compound; symmetry; system; theory; remark; result
In3Al2Sb5; Imm2; -; r2SCAN+rVV10; doubtful: it includes the strain energy of another functional's geometry; energy of formation -0.2 eV/atom
AgFeF4; Cmmm; uniaxially strained by -1.5% along [100]; PBE+rVV10L+U; -; largest spin moment on one atom 4.432 μB
InGa3B2N6; P3m1; -; DFT-LDA; doubtful: it includes the strain energy of another functional's geometry; energy of formation -0.4 eV/atom
CuNiTi2F11; C2/m; -; PBE+U; -; energy of formation -3.1 eV/atom
Ba2NiWS6; Fm-3m; -; GGA-PBEsol; -; "density 5.715 g/cm³; mean distance to the nearest neighbour 2.524 Å; lattice constant a 9.378 Å; mean distance from the S site to its 2 nearest neighbours 2.344 Å"
NbSiBi; P4/nmm; -; PET-OMat-S (machine-learned potential); -; "shear modulus (Hill average) 75.17 GPa; Young's modulus (Hill average) 183.8 GPa; elastic constant C11 186.9 GPa; elastic constant C12 92.74 GPa; elastic constant C13 69.89 GPa; elastic constant C33 161.3 GPa"
B3 silver chloride; -; uniaxially strained by +3% along [110]; GFN1-xTB (tight binding); -; "energy relative to the unstrained cell 1.340 meV/atom; uniaxial stress, positive in tension 0.565 GPa"
Pb2AsTaO6; Amm2; -; GGA-PBEsol; -; volume 15 Å³/atom